## a-SiO2 (4.1 OH/nm²), RuO4 adsorbed on a full inhibitor layer of butanoic acid (bound by nPrCOOH + OH* → C4H7O2* + H2O; 3.4 per nm²), less one molecule per cell,, 1.45 nm² surface unit cell
transition-state theory on r2SCAN+rVV10 results
remark: not checked against measurements; one patch of a glass that a learned potential made; the slab has a lower form; with estimated vibrations
Arrhenius activation energy of molecular desorption (250 °C): 0.47 eV
log10 of the prefactor of molecular desorption in s⁻¹ (250 °C): 15.4
log10 of the rate constant of molecular desorption in s⁻¹ (150 °C): 9.8
log10 of the rate constant of molecular desorption in s⁻¹ (250 °C): 10.9
log10 of the rate constant of molecular desorption in s⁻¹ (350 °C): 11.6

## bare ruthenium(0001), bis(2,4-dimethylpentadienyl)ruthenium adsorbed on a full inhibitor layer of (dimethylamino)trimethylsilane (bound by SiMe3(NMe2) → SiC5H14N* + ½ H2; 1.9 per nm²), less one molecule per cell,, 1.57 nm² surface unit cell
transition-state theory on r2SCAN+rVV10 results
remark: not checked against measurements; the inhibitors move aside, over an unknown barrier; with estimated vibrations
Arrhenius activation energy of molecular desorption (250 °C): 2.44 eV
log10 of the prefactor of molecular desorption in s⁻¹ (250 °C): 19.7
log10 of the rate constant of molecular desorption in s⁻¹ (150 °C): -9.4
log10 of the rate constant of molecular desorption in s⁻¹ (250 °C): -3.8
log10 of the rate constant of molecular desorption in s⁻¹ (350 °C): 0.0

## amorphous Si3N4 film surface with NH2 and NH site densities of 4.3 and 4.3 nm⁻², respectively, dichlorobis(cyclopentadienyl)hafnium adsorbed on a full inhibitor layer of acetylacetone (enol) (bound by Hacac + NH2* → C5H7O2* + NH3; 3.4 per nm²), 1.16 nm² surface unit cell
transition-state theory on rev-vdW-DF2//r2SCAN+rVV10 results
remark: not checked against measurements; one patch of a glass that a learned potential made; the slab has a lower form; with estimated vibrations
Arrhenius activation energy of molecular desorption (250 °C): 0.58 eV
log10 of the rate constant of molecular desorption in s⁻¹ (150 °C): 10.7
log10 of the rate constant of molecular desorption in s⁻¹ (250 °C): 12.0
log10 of the rate constant of molecular desorption in s⁻¹ (350 °C): 12.9

## bare tungsten(110), HfCl4 adsorbed on a full inhibitor layer of trimethylamine (bound by NMe3 → C3H8N* + ½ H2; 3.4 per nm²), 1.48 nm² surface unit cell
transition-state theory on optB88-vdW//r2SCAN+rVV10 results
remark: not checked against measurements; it binds more strongly between the inhibitors; rates may be too high at low temperature; with estimated vibrations
Arrhenius activation energy of molecular desorption (250 °C): 0.45 eV
log10 of the rate constant of molecular desorption in s⁻¹ (150 °C): 11.1
log10 of the rate constant of molecular desorption in s⁻¹ (250 °C): 12.2
log10 of the rate constant of molecular desorption in s⁻¹ (350 °C): 12.8